Compound, Symmetry, Case, Method, Remark, Result, experimental value
Ga₂TiScO₆, R3, -, SevenNet-l3i5 (machine-learned potential), without LO-TO splitting, ω_max(Γ) 574 cm⁻¹, -
titanium orthosilicate (TiSiO₄), Ima2, P = 3 GPa, PBE, -, "calculated direct gap Eg,dir 4.068 eV", -
Al₂CuAgNi₂, Amm2, (001) in-plane biaxial strain of +3.6%, EAM (force field), doubtful: it relaxed to a cell whose proportions differ from the given one's by over 8%, average volume per atom 17 A^3/atom, -
AuHO2, -, "sheet, +1.5% uniaxial strain along a shortest lattice vector", r2SCAN, doubtful, ionisation energy 6.7 eV, -
AlCuRu, F4̄3m, -, vdW-DF2, -, lowest zone-center optical phonon frequency (negative if imaginary) 180.9 cm⁻¹, -
PtTaTe₄, P2/m, -, SCAN, -, calculated VBM–CBM gap 0.0 eV, -
Zn₁₂MoW, R3̄m, (0001) in-plane biaxial strain of -1.5%, PW91, -, magnetic moment 0.0 μB per atom, -
TiTaRu4, F-43m, -, PBE, -, density of states within about 0.2 eV of the Fermi energy 1.282 states/eV per atom, -
Pt₃TeSe₅, P3m1, (0001) in-plane biaxial strain of +0.8%, r2SCAN+D3(BJ), doubtful, density of states within about 0.2 eV of the Fermi energy 0.307 states/eV per atom, -
TaTi3Si4, Pmmm, -, revPBE+SOC, -, density of states within about 0.2 eV of the Fermi energy 0.574 states/eV per atom, -
Mn₂Ta, P6₃/mmc, -, LAK, doubtful, magnetic moment 0.9 μB per atom, -
NbZrC, P2/m, -, LDA, -, E_f -0.6 eV/atom, -
FeTiO₃, R3c, -, LDA, not the ground state, density 5.140 g/cm^3; mean nearest-neighbor separation 1.908 Å; lattice constant a 4.981 Å; c lattice constant 13.69 Å; avg. NN distance at the Fe site (6 neighbors) 2.042 Å, "density 4.9 g/cm³ (wangdaodeite (LiNbO3 type)), a = 5.124, c = 13.733 Å (LiNbO3-type, natural grains in shocked meteorite, electron diffraction)"
NiRuSi₂, P4/mmm, -, PET-OMat-S (machine-learned potential), -, Hill shear modulus 65.85 GPa; Young's modulus (Voigt–Reuss–Hill average) 178.7 GPa; C11 298.6 GPa; C12 141.9 GPa; C13 173.9 GPa; C33 302.3 GPa, -
Ge₂SiN₄, Imma, initial space group Imma (variant 1), RPBE, -, calculated VBM–CBM gap 2.5 eV, -
Ni₁₃Y₃B₂, P6/mmm, -, PBEsol, -, density of states within about 0.4 eV of the Fermi energy 0.777 states/eV per atom; spin polarization ratio near the Fermi energy -11.37 %; maximum local spin moment 0.191 Bohr magnetons, -
ZnHg₃S₂Se₂, I4/mmm, -, PET-OMAD-S (machine-learned potential), -, Hill shear modulus 26.60 GPa; Young's modulus (Voigt–Reuss–Hill average) 71.20 GPa; C11 119.4 GPa; C12 57.35 GPa; C13 48.08 GPa; C33 115.1 GPa, -
VZrTi₂Se₈, P3̄m1, -, MACE-MPA-0 (machine-learned potential), doubtful: it includes the strain energy of another functional's geometry, E_f -1.0 eV/atom, -
Ga₄TeSeS₂, P3m1, (0001) in-plane biaxial strain of +1%, rVV10, -, lowest zone-center optical phonon frequency (negative if imaginary) 20.86 cm⁻¹, -
Pd₃Cr₂Na, Imma, -, PBE, -, magnetic moment 0.0 μB per atom, -
PdPt₃GeSi₃, Pm, (100) in-plane biaxial strain of +3%, r2SCAN, -, density of states within about 0.2 eV of the Fermi energy 0.274 states/eV per atom, -
Au2Ta2P3Cl3, Amm2, -, PBEsol, -, average volume per atom 19 A^3/atom, -
ZnH2O2, -, sheet, PBEsol+U, -, E_vac − E_CBM 1.4 eV, -
PbSc₂ZnO₆, P6̄m2, lattice fixed to that of ZnIn₂PbO₆, PBE, -, mean nearest-neighbor separation 2.109 Å; avg. NN distance at the Sc site (7 neighbors) 2.345 Å, -